First-principles data

## Cd$_3$PCl$_3$ in P$\bar{3}$m1, no. 164
HSE06 with spin-orbit coupling where it matters, averaged at 300 K, over all directions results
HSE06 mean hole effective mass m$_h$*: 24.28 m_0

## Al$_7$Pt$_4$Sc$_3$ in C2/m, no. 12
r²SCAN results
volume per atom: 17.0 Å³/atom

## (10$\bar{1}$1) Al$_3$ZnZr$_2$ surface in R$\bar{3}$m, no. 166
RPBE results
adsorption energy of intact CO$_2$ (RPBE): -1.71 eV

## (4 0 $\bar{3}$) In$_3$PdSr$_2$ surface in Cm, no. 8
r²SCAN results
surface energy per unit area: 0.74 J/m²

## (11$\bar{2}$3) Co$_4$LaB surface in P6/mmm, no. 191
r²SCAN results
surface energy per unit area: 1.81 J/m²

## (0 1 0) PtAgSbS$_2$ surface in Cmc2$_1$, no. 36
r²SCAN results
VBM depth below vacuum: 4.75 eV

## Al$_2$Mn in P4/mmm, no. 123
r²SCAN results
ρ$_{calc}$: 3.95 g cm⁻³
ΔE vs. competing phases: 112 meV per atom
E$_{coh}$: 3.62 eV atom⁻¹
total DOS at the Fermi energy: 0.36 per eV per atom

## (10$\bar{1}$2) Ti$_3$InN$_2$ surface in P6$_3$/mmc, no. 194
r²SCAN results
surface energy per unit area: 1.68 J/m²